Calculated properties

compound  symmetry  case  theory  density of states within about 0.4 eV of the Fermi level [states/eV per atom]
trigonal Ca3Ni2Zn2Sb4  P-3m1  neutral zinc antisite on the calcium site (9-fold site), 33-atom host supercell  PBEsol  0.471